Computed values

the step SiCl* + H* → HCl* + Si* on the (211) facet of Rh was studied in r2SCAN+rVV10//rev-vdW-DF2 (remark: the same calculation in rev-vdW-DF2 missed its lab check; a lower path, on which other bonds change too, may exist; the path's real top is probably higher; probably too high; only an estimate, as no saddle converged; the slab's lower magnetic state isn't used; a reactant or product has no intact minimum), where its activation barrier from the separately adsorbed reactants equals 3.26 eV.

Ir(CH2CHCH2)3* + O* → Ir(CH2CHCH2)2(CH2CCH2)* + OH* on Ir(111) predosed to 7.4 O per nm² (in-plane cell area 1.61 nm²) was studied in rev-vdW-DF2 (remark: this method missed its lab check on clean surfaces' barriers; the barrier may be too low, as DFT didn't follow the whole path), where its activation barrier from the separately adsorbed reactants equals 0.55 eV.